Simulation summary

interstitial-type O defect near the interface of a monoclinic HfO<sub>2</sub>(001) layer on non-crystalline SiO<sub>2</sub>, site in a-SiO<sub>2</sub> at 5.4 Å from interface no. 2, coordinated by 2 Si in the 0 state and by 2 Si in the -2 state
functional: r2SCAN meta-GGA
remark: one site in one model; a metastable level in HSE06; the defect moves or rebonds away from this site; not converged with the cell's size; the same calculation in HSE06 missed its lab check
trap level E<sub>t</sub>(-1/-2) above E<sub>V</sub> of monoclinic HfO<sub>2</sub>: 1.08 eV